When an O atom (bonded to 3 In and 1 Zn; 3.79 Å from the defect) at interstitial H (charge +1; as a hydroxyl; nearest metals Zn at 2.2 Å, Zn at 2.3 Å, Zn at 2.4 Å, In at 2.8 Å and In at 2.9 Å) in amorphous In-Ga-Zn oxide (In:Ga:Zn = 5:1:6) is calculated with HSE06 on r²SCAN geometries (remark: such values missed their lab check; a learned potential made the glass), the C_Q(¹⁷O) is 3.28 MHz.